DFT results

Task: estimate the DFT-LDA result for Nb2W3Mo2 (C2/m, No. 12).
Answer: shortest interatomic distance d_min 2.706 angstrom